DFT results

Task: estimate the r²SCAN result for cubic Pd$_7$W in #225.
Answer: crystal density 12.97 g/cm^3, energy relative to competing phases 120 meV per atom, cohesive energy per atom 4.57 eV/atom and density of states at the Fermi energy 0.69 per eV per atom

Task: estimate the r²SCAN result for monoclinic Fe$_2$Mn$_5$ in #15.
Answer: crystal density 6.88 g/cm^3, energy relative to competing phases 81 meV per atom, cohesive energy per atom 3.56 eV/atom and density of states at the Fermi energy 0.54 per eV per atom

Task: estimate the r2SCAN+U result for trigonal Ta$_2$Ni$_2$Mg$_2$O$_9$ in #165.
Answer: crystal density 6.97 g/cm^3 and energy relative to competing phases 20 meV per atom

Experiment gives ScSi (Cmcm) a density of 3.363 g/cm³ (X-ray).
Task: estimate the r²SCAN result for CrB-type scandium monosilicide.
Answer: crystal density 3.35 g/cm^3, energy relative to competing phases -78 meV per atom, cohesive energy per atom 5.22 eV/atom and density of states at the Fermi energy 0.49 per eV per atom

Q: What does r²SCAN give for triclinic W$_{12}$Al$_7$CuO$_{48}$ in #1?
A: The crystal density is 5.15 g/cm^3, the energy relative to competing phases is 28 meV per atom and the cohesive energy per atom is 6.32 eV/atom.

Q: What does r2SCAN+rVV10 give for triclinic RuCd$_8$Hg$_3$Se$_{12}$ in #1?
A: The crystal density is 6.32 g/cm^3 and the cohesive energy per atom is 2.63 eV/atom.

Task: estimate the r²SCAN result for tetragonal Ba$_{24}$Ge$_7$O$_{40}$N in #119.
Answer: crystal density 5.99 g/cm^3, energy relative to competing phases 50 meV per atom and cohesive energy per atom 5.31 eV/atom

Task: estimate the r²SCAN result for hexagonal Ni$_4$GdB in #191.
Answer: crystal density 9.09 g/cm^3, energy relative to competing phases -22 meV per atom, cohesive energy per atom 5.24 eV/atom and density of states at the Fermi energy 0.36 per eV per atom